First-principles data

Formula & Symmetry & Case & Functional & Remark & Result \\
\hline
CdHgZn$_{2}$Te$_{4}$ & I$\bar{4}$ & - & DFT-PBEsol & - & cell parameter a 6.297 angstrom; lattice parameter c 12.49 angstrom; calculated density 6.398 g/cm^3; average nearest-neighbor distance 2.677 angstrom; distance from zinc to the closest atom in its first coordination shell 2.633 angstrom; maximum first-shell Zn–neighbour separation r$_{max}$ 2.633 angstrom \\
TaW$_{4}$ & C2/m & -2.4% equibiaxial strain in (001) & DFT-PBEsol & - & cell parameter a 12.77 angstrom; unit cell dimension b 4.378 angstrom; lattice parameter c 2.819 angstrom; calculated density 19.49 g/cm^3; average nearest-neighbor distance 2.671 angstrom; distance from tantalum to the closest atom in its first coordination shell 2.701 angstrom \\
NbAlSe2Te2 & P-6m2 & - & DFT (LDA) & - & near-Fermi-level density of states (DOS, window half-width ≈ 0.2 eV) 1.125 states/eV per atom \\
NaLi$_{2}$Sb & Fm$\bar{3}$m & - & GW (G0W0 from LDA) & - & theoretical VBM–CBM gap 1.34 eV \\
Si$_{3}$C & R3m & under an applied pressure of 20 GPa & DFT-r2SCAN & doubtful: it relaxed to a cell whose proportions differ from the given one's by over 8% & theoretical VBM–CBM gap 0.00 eV \\
AsNbS$_{4}$ & - & 2D sheet & DFT-PBEsol & doubtful & work function φ 5.80 eV \\
Zr2PtNiGe2 & P-4m2 & on the lattice of Ti2PtNiGe2 & DFT-r2SCAN & - & theoretical E$_{g}$ (direct) 0.938 eV \\
HgMg$_{3}$S$_{3}$Te & Cm & - & SevenNet-l3i5 (machine-learned potential) & without LO-TO splitting & highest-frequency Γ mode without LO–TO splitting 317 cm-1 \\
Pb$_{2}$ZrHfO$_{6}$ & P4/mmm & same cell size and shape as Pb$_{2}$ZrTiO$_{6}$ & DFT-PBE & - & average nearest-neighbor distance 2.205 angstrom; mean Hf-site bond distance (CN = 6) 2.040 angstrom \\
SiGe & P6$_{3}$/mmc & - & DFT-PBEsol & - & elastic stiffness coefficient c$_{33}$ 143.4 GPa; elastic stiffness coefficient c$_{44}$ 42.11 GPa; Poisson's ratio ν$_{H}$ in the Hill approximation 0.338; aggregate compressional wave velocity V$_{P}$ 5.088 km/s; polycrystalline transverse sound velocity 2.519 km/s; Debye temperature from elastic constants 323.8 K \\
KNaMg2As2 & P4mm & -1.5% biaxial strain in the (100) plane & PET-OMAD-S (machine-learned potential) & - & elastic strain energy 2.377 meV per atom; direction-averaged in-plane stress σ$_{ip}$ (positive for tension) -1.082 GPa \\
2H-carborundum & P6$_{3}$mc & (11$\bar{2}$0)-plane biaxial strain: +2%, cell clamped out of plane & GFN1-xTB (tight binding) & - & lowest zone-centre optic mode frequency (negative when imaginary) 235.8 cm-1 \\
Ga2GeSiO7 & Cm & - & DFT-r2SCAN & - & formation energy per atom -2.21 eV atom⁻¹ \\
Sr2MgWO6 & I4/m & -3.6% biaxial strain in the (001) plane & DFT (LDA) & - & electron effective mass 1.26 m_0 \\
KPtIn & F$\bar{4}$3m & - & SevenNet-0 (machine-learned potential) & without LO-TO splitting & highest-frequency Γ mode without LO–TO splitting 157 cm-1 \\
KCaF3 & Pm-3m & - & DFT-r2SCAN & - & Voigt–Reuss–Hill shear modulus 28.09 GPa; Young's modulus (Voigt–Reuss–Hill average) 72.08 GPa; elastic stiffness coefficient c$_{11}$ 128.8 GPa; elastic stiffness coefficient c$_{12}$ 18.70 GPa; elastic stiffness coefficient c$_{44}$ 17.26 GPa \\
B2NSb & R3m & - & DFT-PBEsol & - & volume 11.8 Å³/atom \\
Cu$_{2}$NiInF$_{7}$ & Imma & - & DFT-r2SCAN & - & magnetization M 0.00 μB per atom \\
Co$_{6}$HfZr$_{2}$Si$_{6}$ & C2/m & (001)-plane biaxial strain: +1.6%, cell clamped out of plane & DFT-PBEsol & - & near-Fermi-level density of states (DOS, window half-width ≈ 0.4 eV) 0.611 states/eV per atom; elastic strain energy 9.578 meV per atom; direction-averaged in-plane stress σ$_{ip}$ (positive for tension) 7.057 GPa \\
MgCdZn$_{2}$Si$_{2}$O$_{8}$ & C2 & -0.5% equibiaxial strain in (010) & DFT-r2SCAN & - & cell parameter a 9.602 angstrom; unit cell dimension b 7.084 angstrom; lattice parameter c 6.549 angstrom; calculated density 4.470 g/cm^3; average nearest-neighbor distance 1.742 angstrom; distance from cadmium to the closest atom in its first coordination shell 2.134 angstrom \\
Ti4In2CO & P-3m1 & -0.5% biaxial strain in the (0001) plane & DFT-PBEsol & - & near-Fermi-level density of states (DOS, window half-width ≈ 0.2 eV) 0.534 states/eV per atom; elastic strain energy 0.668 meV per atom; direction-averaged in-plane stress σ$_{ip}$ (positive for tension) -1.292 GPa \\
AgCuSn & I4/mmm & under uniaxial strain of -1.2% in the [110] direction & DFT-PBE & - & near-Fermi-level density of states (DOS, window half-width ≈ 0.2 eV) 0.316 states/eV per atom; elastic strain energy 0.594 meV per atom; uniaxial stress σ (positive in tension) -0.795 GPa \\
TiPtS4 & P2/m & - & DFT (LDA) & - & theoretical E$_{g}$ (direct) 0.500 eV \\
Co$_{2}$Ni$_{2}$SiGe$_{3}$ & Pm & -0.8% equibiaxial strain in (001) & DFT-r2SCAN & - & near-Fermi-level density of states (DOS, window half-width ≈ 0.2 eV) 0.335 states/eV per atom \\